Q: What does DD-PBE0 on HSE06 geometries give for an O-site vacancy (V_O) in HfZrO₄ (space group Pc) (polar orthorhombic phase, Hf and Zr in alternate (001) planes, charge +1, spin 1/2, on the O site with 1 Hf and 2 Zr at a mean 2.11 Å, about C1 symmetry, nucleus: Zr with 6 O at 2.10 to 2.22 Å, with the most spin) (remark: the isotropic part is numerically unsure by about 3 MHz; the isotropic part lacks core polarization)?
A: The a_iso(⁹¹Zr) is -117 MHz.

Q: What does r2SCAN on HSE06 geometries give for interstitial C in monoclinic ZrO2 (space group P21/c) (charge +1, spin 1/2, about C1 symmetry, nucleus: Zr with 7 O at 2.04 to 2.26 Å, 3.02 Å from the atom with the most spin) (remark: this charge is never the stable one; the isotropic part is numerically unsure by about 3 MHz; the isotropic part lacks core polarization; in a test radical the isotropic part was over 25% off the all-electron value)?
A: The a_iso(⁹¹Zr) is -18.2 MHz.